{"compound": "trigonal Mg2BaP2", "space_group": "P-3m1, #164", "method": "r2SCAN", "E_f [eV/atom]": -1.13}
{"compound": "tetragonal AlRhCuNb", "space_group": "P4mm, #99", "method": "PBEsol", "C13 [GPa]": 148.1, "C33 [GPa]": 257.0, "C44 [GPa]": 130.8, "Drude ħω_p (rms average over x, y and z) [eV]": 5.035, "bare in-plane plasma frequency ωp,ab [eV]": 5.474, "unscreened plasma frequency along c [eV]": 4.016}